Simulation summary

| formula | symmetry | method | bulk over shear modulus | longitudinal sound speed [km/s] | transverse sound speed [km/s] | mean sound speed [km/s] | Debye temperature [K] | minimum lattice thermal conductivity [W/(m K)] |
|---|---|---|---|---|---|---|---|---|
| CH6CaN2O10Re2 | P-1 | r2SCAN+rVV10 | 2.29 | 2.96 | 1.56 | 1.74 | 228 | 0.65 |